At the PET-MAD-S 1.6 (machine-learned potential) level, Na2TiCrO6 (P4/mmm) shows a bulk elastic modulus of 178 GPa.
According to GW (G₀W₀@PBE), NaNbO2 (P63/mmc) has a calculated minimum vertical band gap of 2.428 eV.
According to PBE+D3(BJ), CdI2-type PtSe₂ (remark: without LO-TO splitting) has a highest-frequency Γ mode without LO–TO splitting of 217 1/cm.
According to PW91, fluorite-type NiSi₂ (+2% biaxial strain in the (001) plane) has a density of electronic states g(E) within roughly 0.2 eV on either side of the Fermi level of 0.294 states/eV per atom and a mean magnitude of the group velocity on the Fermi surface of 6.727 10⁵ m/s.